DFT results

When orthorhombic AlBN2 in Pmn2_1 (P = 12 GPa) is calculated with HSE06, the calculated smallest direct gap is 6.168 eV.
When Ca2NI in P63/mmc (+3% biaxial strain in the (10-10) plane) is calculated with r2SCAN, the lowest optical phonon at the zone centre (negative if imaginary) is 45.02 cm⁻¹, the mean electronic relative permittivity is 5.071 and the long-wavelength refractive index (mean over directions) is 2.252.